formula	symmetry	case	functional	result	experimental value
TaIr₂B₂	Cc, #9	-	PBE	net magnetization 0.00 μB/atom	-
RbAgI₃	P2₁/c, #14	-	r2SCAN	crystallographic density D_x 4.73 g/cm3; energy above the convex hull of competing phases 32 meV/atom; atomisation energy per atom 2.28 eV per atom; total DOS at the Fermi energy 0.07 per eV per atom	-
Ti2Fe3Al2	P6/mmm	-	PBE	largest local moment 1.49 μ_B; saturation magnetization 0.23 T; magnitude of the spin polarisation of the Fermi-level density of states 18 %	-
Cu₂S₅	P2₁, #4	-	r2SCAN+rVV10	net magnetization 0.00 μB/atom	-
SrLaFeO4	I4mm	-	r2SCAN linear response	θ_CW (linear response) -781 K	-
SrNiF₄	Cmc2₁, #36	-	r2SCAN+U	crystallographic density D_x 4.59 g/cm3; energy above the convex hull of competing phases 14 meV/atom	-
CaBe(CO3)F2	Pm	-	r2SCAN	crystallographic density D_x 2.68 g/cm3; atomisation energy per atom 5.83 eV per atom	-
Ti₃FeBe₃Si₂	P6̄2m, #189	-	PBE	ΔH_f -0.45 eV per atom	-
Cs₂TlCrCl₆	Fm3̄m, #225	-	PBE	ΔH_f -1.54 eV per atom	-
RbPF6	R-3	gap: HSE06	the Bethe-Salpeter equation (on r2SCAN's bands, from HSE06's gap)	energy of the lowest optically active exciton (with E_g from HSE06) 8.56 eV	-
Ta₃TeI₇	P3m1, #156	-	HSE06	computed E_g 1.14 eV	-
Li₂ZnSiSe₄	Pna2₁, #33	-	HSEsol	net magnetization 0.00 μB/atom	-
K₂NiBr₆	P4/mnc, #128	-	HSE06	computed E_g 0.92 eV	-
Sr₂AgSb	Fm3̄m, #225	-	r2SCAN+rVV10	ΔH_f -0.80 eV per atom	-
NaLi₂NbO₄	Pc, #7	no spin	r2SCAN	K_0 55 GPa	-
MoO₂Cl₂	Cmc2₁, #36	-	r2SCAN+rVV10	V/N 20.4 Å³ per atom	-
RbF₂	I4/mmm, #139	-	r2SCAN	V/N 19.3 Å³ per atom	-
PbCr3O6	C2/m	-	r2SCAN+rVV10	ΔH_f -2.13 eV per atom	-
FeAsO₄	I4₁md, #109	-	r2SCAN+rVV10	crystallographic density D_x 5.54 g/cm3; atomisation energy per atom 4.69 eV per atom	FeAsO4 (monoclinic, P21/c): density 4.32 g/cm³ (single crystal, specific gravity)
Rb₄Sr(O₂)₃	P6̄, #174	-	r2SCAN	net magnetization 0.00 μB/atom	-
K₂TeO₃	P3̄, #147	-	r2SCAN	crystallographic density D_x 3.49 g/cm3; energy above the convex hull of competing phases -104 meV/atom; atomisation energy per atom 3.72 eV per atom	-
inverse spinel NiMn₂O₄	Imma, #74	-	r2SCAN+rVV10	net magnetization 0.86 μB/atom	NiMn2O4 (phase not stated): saturation moment per atom 0.25 μB (4.2 K, cation distribution parameter y = 0.93)
KNi₂F₈	P1̄, #2	-	r2SCAN+rVV10, from the elastic constants	polycrystalline longitudinal sound velocity 4.08 km s⁻¹; shear-wave speed in the polycrystal 2.27 km s⁻¹; elastic Debye temperature 297 K	-
HfIrPd2	P4/mmm	-	r2SCAN	crystallographic density D_x 15.52 g/cm3; energy above the convex hull of competing phases 81 meV/atom; atomisation energy per atom 6.21 eV per atom; total DOS at the Fermi energy 0.72 per eV per atom	-